DFT results

r2SCAN + T-matrix and Boltzmann transport predicts that Ni incorporated on the C sublattice in 3C-SiC (BTE-RTA at 300 K, neutral defect density of 1e20 cm^-3) (remark: this method missed its lab check; may not be converged in the phonon mesh) has a phonon frequency f_50 at 50% of the accumulated κ_ph of 1.9 THz and a phonon MFP Λ at κ_cum/κ_L = 50% of 1400 nm.